| Formula | Space group | Case | Theory | Remark | Result | experiment |
|---|---|---|---|---|---|---|
| Sc3 Zn1 | Pm-3m | - | PBEsol | - | lowest zone-center optical phonon frequency (negative if imaginary) 132.8 1/cm | - |
| O4 Ti1 W1 | Pnc2 | -2.4% uniaxial strain along [100] | r²SCAN | - | electronic density of states near the Fermi level (within about 0.4 eV) 0.611 states/eV per atom | - |
| L12 TaIr<sub>3</sub> | Pm-3m | - | PBE | - | incompressibility 327 GPa | - |
| MnP-type platinum monogermanide | Pnma | -3.6% biaxial strain in the (001) plane | LDA | - | calculated bandgap energy 0.0 eV | unstrained PtGe (B31, Pnma): band gap 0 eV (a metal, no gap) |
| Ag1 Hg1 O1 | F-43m | - | r²SCAN | - | ΔH<sub>f</sub> 0.0 eV atom⁻¹ | - |
| Al1 Ga1 In1 P3 | P3m1 | +1% biaxial strain in the (0001) plane | PBEsol | - | volume per atom 22 A^3/atom | - |
| ordered Ba<sub>0.5</sub>Sr<sub>0.5</sub>VO<sub>3</sub> | P4/mmm | - | PET-OMat-S (machine-learned potential) | - | second-order elastic constant C<sub>44</sub> 97.59 GPa | - |
| Mo1 Se1 Te1 | P6<sub>3</sub>mc | +1.5% biaxial strain in the (0001) plane | rev-vdW-DF2 | - | total energy per atom referenced to zero strain 5.270 meV per atom; average in-plane normal stress (+ tensile, − compressive) 2.503 GPa | - |
| F4 Mn1 Ni1 | Cmmm | - | PET-OMat-S (machine-learned potential) | without LO-TO splitting | highest-frequency Γ mode without LO–TO splitting 483 1/cm | - |
| ordered Sn<sub>0.75</sub>Ge<sub>0.25</sub>O<sub>2</sub> | C2/m | - | PET-OMat-S (machine-learned potential) | - | volume per atom 12 A^3/atom | - |
| Cr4 N3 | I4/mmm | - | PET-OMat-S (machine-learned potential) | - | volume per atom 9 A^3/atom | - |
| ordered Ge<sub>0.5</sub>Sn<sub>0.5</sub>S<sub>0.5</sub>Te<sub>0.5</sub> | P4/mmm | - | PET-MAD-S 1.6 (machine-learned potential) | - | ΔH<sub>f</sub> -0.1 eV atom⁻¹ | - |
| B2 N1 P1 | R3m | - | SCAN | doubtful: it includes the strain energy of another functional's geometry | ΔH<sub>f</sub> -0.4 eV atom⁻¹ | - |
| strontium selenide (SrSe) | Fm-3m | +3.6% shear strain between [001] and [110] | LDA | - | reciprocal of the direction-averaged inverse hole effective mass 0.401 m0; total energy per atom referenced to zero strain 2.569 meV per atom; τ<sub>shear</sub> 0.794 GPa | - |
| ordered W<sub>0.5</sub>Mo<sub>0.5</sub>Se<sub>2</sub> | - | free-standing 2D crystal, +0.75% uniaxial strain in its plane, at right angles to a shortest lattice vector | PBE | - | a-axis length 3.314 Å; cell parameter along the b axis 5.793 Å; mean nearest-neighbour distance 2.544 Å; thickness t measured between outermost atomic centres 3.342 Å; minimum first-shell coordination distance d<sub>min</sub> of W 2.546 Å; longest W–neighbour distance in the first coordination sphere 2.546 Å | - |
| Ag1 La1 Te2 | R-3m | - | PBE | - | volume per atom 32 A^3/atom | - |
| stannite-type CZTSe | - | -1.5% biaxial strain in the (100) plane | PBEsol | - | total energy per atom referenced to zero strain 2.362 meV per atom; average in-plane normal stress (+ tensile, − compressive) -1.092 GPa | - |
| B2 cesium bromide | - | - | LDA | doubtful: it includes the strain energy of another functional's geometry | energy relative to the rock-salt phase -32.68 meV per atom | - |
| Ir1 O8 Ru1 Ti2 | Cmm2 | -2% uniaxial strain along [010] | SevenNet-0 (machine-learned potential) | - | volume per atom 11 A^3/atom | - |
| LiMg2Mn3O8 | R3m | -2.4% biaxial strain in the (0001) plane | CHGNet 0.3.0 (machine-learned potential) | - | volume per atom 10 A^3/atom | - |
| Co2 Fe2 Mn1 | Imm2 | -3% uniaxial strain along [100], other dimensions held | PBEsol | doubtful | mean nearest-neighbour distance 2.361 Å; minimum first-shell coordination distance d<sub>min</sub> of Co 2.361 Å; longest Co–neighbour distance in the first coordination sphere 2.442 Å | - |
| LiAg3O2 | Ibam | - | PBE | - | calculated direct band gap 0.844 eV | - |
| titanium orthosilicate (TiSiO<sub>4</sub>) | Cmmm | -1.5% uniaxial strain along [100] | PBE | - | longest Ti–neighbour distance in the first coordination sphere 2.013 Å; mean transverse normal strain 0.265 % | - |
| Nb1 Se2 Te2 Y1 | P-6m2 | - | optB88-vdW | - | electronic density of states near the Fermi level (within about 0.2 eV) 0.975 states/eV per atom | - |
| Ag1 In1 Se1 Te1 | I2<sub>1</sub>2<sub>1</sub>2<sub>1</sub> | - | MACE-MPA-0 (machine-learned potential) | - | ΔH<sub>f</sub> -0.4 eV atom⁻¹ | - |
| aluminum tantalate (AlTaO<sub>4</sub>) | C2/m | -1.5% uniaxial strain along [010], other dimensions held | PBE | - | reciprocal of the direction-averaged inverse hole effective mass 2.815 m0; total energy per atom referenced to zero strain 3.246 meV per atom; uniaxial stress (tension positive) -5.377 GPa | - |
| Mo3 N7 W4 | P-6m2 | +2.4% biaxial strain in the (11-20) plane, other dimensions held | PBEsol | - | calculated bandgap energy 0.0 eV | - |
| B1 Ga1 N1 P1 | P3m1 | at 15 GPa | WC | without LO-TO splitting | highest-frequency Γ mode without LO–TO splitting 983 1/cm | - |
| ordered Sr<sub>0.5</sub>Ca<sub>0.5</sub>TiO<sub>3</sub> | Fm-3m | - | SCAN | - | electron effective mass m* 0.59 m0 | - |
| ordered Ba<sub>0.5</sub>Sr<sub>0.5</sub>Hf<sub>0.5</sub>Ti<sub>0.5</sub>O<sub>3</sub> | Pmmm | +1% biaxial strain in the (100) plane | PET-OMAD-S (machine-learned potential) | - | volume per atom 13 A^3/atom | - |
| Mo1 Ta1 W12 | P-1 | - | PBE | - | electronic density of states near the Fermi level (within about 0.4 eV) 0.436 states/eV per atom | - |
| ordered Sn<sub>0.5</sub>Ge<sub>0.5</sub>O<sub>2</sub> | Pnc2 | - | PET-MAD-S 1.6+D3(BJ) (machine-learned potential) | - | volume per atom 10 A^3/atom | - |